compound & space group & system & theory & result \\
\hline
ScTaIr6 & #123 & - & r2SCAN meta-GGA & cell volume per atom 14.9 Å3/atom \\
PdAgAuSn2 & #129 & Mössbauer signal from 119Sn nuclei & r2SCAN meta-GGA & average Mössbauer isomer shift (IS) referenced to CaSnO3 or SnO2 2.31 mm/s \\